r2SCAN predicts that YZrMn4Ge4 (P4/mmm) has an unscreened plasma energy of the conduction electrons of 2.08 eV, an unscreened plasma energy (minimum over polarisation directions) of 1.87 eV, an energy of the lowest plasmon mode of 16.58 eV, an α<sub>s</sub> (opaque sample) of 50 %, a VLT (10 nm film) of 27 % and a hyperbolic spectral bandwidth Δ(ħω) of 0.00 eV. r2SCAN gives Sr2Ag3AuSn4 (P-4m2) an unscreened plasma energy of the conduction electrons of 5.30 eV, an unscreened plasma energy (minimum over polarisation directions) of 4.60 eV, an energy of the lowest plasmon mode of 11.71 eV, a −ε<sub>1</sub>/ε<sub>2</sub> at 633 nm of 0.61, an α<sub>s</sub> (opaque sample) of 36 % and a VLT (10 nm film) of 45 %. r2SCAN predicts that Ga<sub>6</sub>Cu<sub>6</sub>Hf (Immm) has an unscreened plasma energy of the conduction electrons of 5.22 eV, an unscreened plasma energy (minimum over polarisation directions) of 5.08 eV, an energy of the lowest plasmon mode of 15.32 eV, a −ε<sub>1</sub>/ε<sub>2</sub> at 633 nm of 0.06, an α<sub>s</sub> (opaque sample) of 37 % and a VLT (10 nm film) of 19 %. r2SCAN+rVV10 predicts that Bi<sub>2</sub>RhLa (C2/c) has an unscreened plasma energy of the conduction electrons of 3.25 eV, an unscreened plasma energy (minimum over polarisation directions) of 2.57 eV, an energy of the lowest plasmon mode of 13.31 eV, an α<sub>s</sub> (opaque sample) of 46 %, a VLT (10 nm film) of 26 % and a hyperbolic spectral bandwidth Δ(ħω) of 0.00 eV.